Simulation summary

TiNiAl6 (C2); PBEsol; density of states within about 0.4 eV of the Fermi energy 0.416 states/eV per atom
Hf₃TaAu₈ (Immm, No. 71); LDA; density of states within about 0.4 eV of the Fermi energy 0.394 states/eV per atom
FeNi₉Cu₂ (P4/mmm, No. 123); r2SCAN; density of states within about 0.4 eV of the Fermi energy 0.890 states/eV per atom; DOS spin polarization near EF -62.31 %; maximum site-projected spin moment 3.082 μ_B
CrAu₂ (I4/mmm, No. 139); r2SCAN+SOC; density of states within about 0.4 eV of the Fermi energy 0.514 states/eV per atom; maximum site-projected spin moment 3.711 μ_B; largest orbital moment magnitude on any atom 0.036 μ_B
Y3P2Bi (P-3m1), at 4 GPa; LDA; density of states within about 0.4 eV of the Fermi energy 0.257 states/eV per atom
Zr₅VC₆ (C2/m, No. 12); PBEsol; density of states within about 0.4 eV of the Fermi energy 0.283 states/eV per atom
TaTi₂Si₃C₆ (P3m1, No. 156); MGGAC; density of states within about 0.4 eV of the Fermi energy 0.238 states/eV per atom
Nb₂RuCu₃ (P6₃/mmc, No. 194), keeping the Nb₂RuAl₃ lattice; PBEsol; density of states within about 0.4 eV of the Fermi energy 1.246 states/eV per atom
Cu5Au5Sn2 (P2), at 2.5 GPa; BEEF-vdW; density of states within about 0.4 eV of the Fermi energy 0.281 states/eV per atom
Na₂CoSe₂ (Ibam, No. 72), ferromagnetic alignment; BEEF-vdW; density of states within about 0.4 eV of the Fermi energy 0.647 states/eV per atom; DOS spin polarization near EF -57.37 %; maximum site-projected spin moment 2.114 μ_B
Ru₆Al₄SiGe (C2/m, No. 12); r2SCAN; density of states within about 0.4 eV of the Fermi energy 0.540 states/eV per atom
Ti₃Ru₃IrPt₂Sn₃ (Imm2, No. 44), +1.5% strain applied along the [100] axis; r2SCAN+D3(BJ)-ATM (remark: doubtful: the average over energy may be far from the value at the Fermi level itself, and can even change the other way); density of states within about 0.4 eV of the Fermi energy 0.326 states/eV per atom
W₃MoCu₂Al₁₀ (P4/mmm, No. 123), under biaxial strain of +0.5% in the (001) plane; r2SCAN (remark: doubtful: the average over energy may be far from the value at the Fermi level itself, and can even change the other way); density of states within about 0.4 eV of the Fermi energy 0.126 states/eV per atom
MnAu (Pm-3m, No. 221); LDA (remark: doubtful: the cell's symmetry or starting geometry may have kept it from a lower structure); density of states within about 0.4 eV of the Fermi energy 0.639 states/eV per atom; maximum site-projected spin moment 3.651 μ_B; vs experiment: MnAu (body-centred tetragonal, c/a < 1, P4/mmm): ordered moment = 4.2 μB (for Mn)
Pd3Te8 (R-3); mTASK; density of states within about 0.4 eV of the Fermi energy 0.468 states/eV per atom
La₁₀Ag₈ZnCu (I4/mmm, No. 139); r2SCAN+SOC; density of states within about 0.4 eV of the Fermi energy 0.967 states/eV per atom
ZrTi6C2N5 (Cm), -1% uniaxial strain along [010]; PBEsol; density of states within about 0.4 eV of the Fermi energy 0.338 states/eV per atom; energy relative to the unstrained structure 1.754 meV per atom; uniaxial tensile stress (negative in compression) -6.007 GPa
SnPb12Si (R3m); LDA; density of states within about 0.4 eV of the Fermi energy 0.300 states/eV per atom
Mg3CdSn2Se6 (P4mm); vdW-DF2; density of states within about 0.4 eV of the Fermi energy 0.139 states/eV per atom
SrRhAg₂F₈ (I-4m2, No. 119), under 6 GPa; PBEsol; density of states within about 0.4 eV of the Fermi energy 0.405 states/eV per atom; DOS spin polarization near EF 67.45 %; maximum site-projected spin moment 0.771 μ_B
Rh4CuZnGa2 (P4/mmm), P4/mmm order with 33% unlike pairs; vdW-DF-C09; density of states within about 0.4 eV of the Fermi energy 0.661 states/eV per atom
W₃ZrS₈ (P-6m2, No. 187); rev-vdW-DF2; density of states within about 0.4 eV of the Fermi energy 0.146 states/eV per atom
HfV₂Ta₆C₆ (Immm, No. 71), under biaxial strain of -1.2% in the (010) plane; r2SCAN (remark: doubtful: the average over energy may be far from the value at the Fermi level itself, and can even change the other way); density of states within about 0.4 eV of the Fermi energy 0.438 states/eV per atom
Mn2Pd12BiSb (I4/mmm), spins ferromagnetic; r2SCAN; density of states within about 0.4 eV of the Fermi energy 0.611 states/eV per atom; DOS spin polarization near EF -1.78 %; maximum site-projected spin moment 4.208 μ_B